DFT results

clinohedrite (CaZnSiO$_{4}$·H$_{2}$O)
functional: derived from HSE06, and from the study of self-trapping (r2SCAN, with the carrier's self-interaction removed), with any spin-orbit correction
computed separation of the self-trapped hole level from the CBM (any SOC correction included in the gap): 3.50 eV

Ta2NbC3 (space group P63/mmc)
functional: r2SCAN
elastic shear modulus: 191 GPa
elastic modulus: 480 GPa

monoclinic NaFeAs$_{2}$O$_{7}$ (space group #5)
functional: r2SCAN+U
volume: 12 Å3/atom

trigonal Ga$_{4}$Al$_{2}$O$_{9}$ (space group #165)
functional: HSE06
computed band gap E$_{g}$: 5.6 eV